First-principles data

InGaZnO₄ (amorphous), In atom (bonded to 6 O; 3.63 Å from the defect) at an O vacancy holding one H (charge -1; as H on metal; the missing O was bonded to 3 In and 1 Zn; nearest metals In at 2.1 Å, Zn at 2.3 Å, In at 2.5 Å, In at 2.8 Å and Ga at 3.0 Å) by LAK on r2SCAN geometries (remark: such values missed their lab check, which had only other elements; a learned potential made the glass; it may ionize in a larger cell; metals trap two of the electrons, and in HSE06 such forms are almost never as stable as charge +1; includes a lasting rearrangement of the glass) => ¹¹⁵In quadrupolar coupling constant C_Q 219 MHz